Computed values

[r²SCAN] SnRuY2C (space group P4/mmm): imaginary part of the interband dielectric function at 3 eV = 11, imaginary part of the interband dielectric function at 5 eV = 7.5
[r²SCAN] AlFe4Sc (space group F-43m): imaginary part of the interband dielectric function at 0.5 eV = 99, imaginary part of the interband dielectric function at 0.75 eV = 74, imaginary part of the interband dielectric function at 1 eV = 46, imaginary part of the interband dielectric function at 1.25 eV = 28, imaginary part of the interband dielectric function at 1.5 eV = 24, imaginary part of the interband dielectric function at 2 eV = 18
[r²SCAN] La3MgP2N6 (space group P-3m1): imaginary part of the interband dielectric function at 0.5 eV = 12, imaginary part of the interband dielectric function at 0.75 eV = 7.5, imaginary part of the interband dielectric function at 1 eV = 2.9, imaginary part of the interband dielectric function at 1.25 eV = 0.46, imaginary part of the interband dielectric function at 1.5 eV = 0.53, imaginary part of the interband dielectric function at 2 eV = 0.99
[r²SCAN] CuNi2Mn (space group I-4m2): imaginary part of the interband dielectric function at 3 eV = 14, imaginary part of the interband dielectric function at 5 eV = 7.1
[r²SCAN] RuTa (space group Cmmm): imaginary part of the interband dielectric function at 0.5 eV = 23, imaginary part of the interband dielectric function at 0.75 eV = 17, imaginary part of the interband dielectric function at 1 eV = 21, imaginary part of the interband dielectric function at 1.25 eV = 30, imaginary part of the interband dielectric function at 1.5 eV = 29, imaginary part of the interband dielectric function at 2 eV = 25
[r²SCAN] PtPdNbTa (space group P4mm): imaginary part of the interband dielectric function at 3 eV = 22, imaginary part of the interband dielectric function at 5 eV = 14
[r²SCAN] GaRuSc (space group P-62m): imaginary part of the interband dielectric function at 3 eV = 20, imaginary part of the interband dielectric function at 5 eV = 8.0
[r²SCAN] Zn4Pt2LaCa (space group Amm2): imaginary part of the interband dielectric function at 0.5 eV = 76, imaginary part of the interband dielectric function at 0.75 eV = 46, imaginary part of the interband dielectric function at 1 eV = 35, imaginary part of the interband dielectric function at 1.25 eV = 28, imaginary part of the interband dielectric function at 1.5 eV = 24, imaginary part of the interband dielectric function at 2 eV = 18